Computed values

formula & space group & system & functional & remark & result \\
\hline
CGaZr2 & P63/mmc & - & r2SCAN+SOC & - & formation enthalpy -0.87 eV atom⁻¹ \\
N2RbV & I-42d & - & GGA-PBEsol & - & calculated bandgap energy 0.66 eV \\
GaKTe2 & I-42d & - & AM05 & - & lowest zone-centre optic mode frequency (negative when imaginary) 32.57 1/cm \\
IrCu2Al & F-43m & - & HSE12s & without LO-TO splitting & highest optical phonon frequency at Γ 304 1/cm \\
CaCd2As2 & P-3m1 & - & GGA-PBEsol & - & bulk modulus B 56 GPa \\
SrLaO4 & Cm & +1.5% biaxial strain in the (100) plane & HSE & - & density of states within about 0.2 eV of the Fermi energy 0.438 states/eV per atom \\
CdH5KNa2 & Immm & using the KNa2MgH5 cell parameters & WC & - & calculated minimum direct band gap 1.858 eV \\
Cu2HgSe2Te2Zr & Fmm2 & biaxial ε∥ = +2%, (100) plane & DFT-LDA & - & mean atomic volume 26.2 Å^3/atom \\
HfTiAg & P4/nmm & - & vdW-DF-cx & doubtful: it includes the strain energy of another functional's geometry & formation enthalpy -0.09 eV atom⁻¹ \\
Se6Ti2Zr & P-3m1 & uniaxial strain ε = -1.2% along [1-100] & HSE06+D3(BJ) & - & density of states within about 0.2 eV of the Fermi energy 0.084 states/eV per atom; strain energy per atom 1.176 meV/atom; uniaxial stress σ (positive in tension) -1.400 GPa \\
AsAu2 & Fm-3m & - & AM05 & - & density of states within about 0.2 eV of the Fermi energy 0.289 states/eV per atom; average Fermi velocity 8.304 10⁵ m/s \\
MgAl2TiO6 & R3 & -1.2% uniaxial strain along [0001] & HSE & - & mean atomic volume 9.2 Å^3/atom \\
Pd5SSc & P4/mmm & - & HSE & - & mean atomic volume 15.6 Å^3/atom \\
H6Rb2Sn & Fm-3m & - & GGA-PBEsol & - & formation enthalpy -0.04 eV atom⁻¹ \\
Ba2In2O5 & I-42m & - & GGA-PBEsol & without LO-TO splitting & highest optical phonon frequency at Γ 661 1/cm \\
AgCl4Li3 & R3m & - & r²SCAN & without LO-TO splitting & highest optical phonon frequency at Γ 419 1/cm \\